Simulation summary

Formula  Symmetry  Theory  Remark  Highest optical phonon frequency at Γ [cm⁻¹]
γ-Y2Si2O7  P21/c  r²SCAN  without LO-TO splitting  1126